## amorphous WO3 with 4.1 OH per nm² (a model of tungsten's native oxide), carrying the product of O-H* + MoCp2H2 → O-MoH2(C5H5)* + CpH, reaction MoH2(C5H5)* + H2 → MoH3* + CpH, 1.46 nm² cell
r2SCAN+rVV10 results
remark: one patch of a glass that a learned potential made
interatomic distance across the newly formed Mo–H bond in the relaxed product: 1.67 Å